Calculated properties

crystal & case & functional & remark & result \\
\hline
amorphous phase of InGaZnO4 (3 K/ps quench) & O atom (bonded to 1 In and 3 Zn; 2.84 Å from the defect) at interstitial H (charge -1; as a hydroxyl; nearest metals Ga at 2.4 Å, Zn at 2.5 Å, Zn at 2.6 Å, In at 2.7 Å and In at 2.8 Å) & HSE06 on r²SCAN geometries & such values missed their lab check; a learned potential made the glass; metals trap two of the electrons, and in HSE06 such forms are almost never as stable as charge +1; includes a lasting rearrangement of the glass & nuclear quadrupole coupling constant C_Q of ¹⁷O 1.06 MHz \\
amorphous indium gallium zinc oxide with an atomic ratio of In:Ga:Zn = 4:2:3 & O atom (bonded to 2 In and 2 Zn; 2.51 Å from the defect) at interstitial H (charge +1; as a hydroxyl; nearest metals Ga at 2.4 Å, Zn at 2.5 Å, In at 2.5 Å, Zn at 2.7 Å and In at 2.7 Å) & HSE06 on r²SCAN geometries & such values missed their lab check; a learned potential made the glass & nuclear quadrupole coupling constant C_Q of ¹⁷O -1.59 MHz \\
amorphous indium gallium zinc oxide with an atomic ratio of In:Ga:Zn = 10:1:1 & O atom (bonded to 4 In; 2.82 Å from the defect) at interstitial H (charge +1; as a hydroxyl; nearest metals Zn at 2.4 Å, In at 2.6 Å, Ga at 2.6 Å, In at 2.7 Å and In at 2.8 Å) & HSE06 on r²SCAN geometries & such values missed their lab check; a learned potential made the glass & nuclear quadrupole coupling constant C_Q of ¹⁷O 2.06 MHz \\
amorphous ternary oxide containing indium and zinc in a mole ratio of 1 to 2 & O atom (neighbours Zn at 2.09 Å (which has 4 O), In at 2.12 Å (5 O), Zn at 2.12 Å (4 O), In at 2.14 Å (6 O); 2.45 Å from the defect) at an O vacancy holding one H (charge +1; as H on metal; the missing O was bonded to 1 In and 2 Zn; nearest metals Zn at 1.9 Å, In at 2.0 Å, Zn at 2.0 Å, In at 3.2 Å and Zn at 3.3 Å) & LAK on r²SCAN geometries & such values missed their lab check; a learned potential made the glass & nuclear quadrupole coupling constant C_Q of ¹⁷O 1.82 MHz; η (EFG) 0.89 \\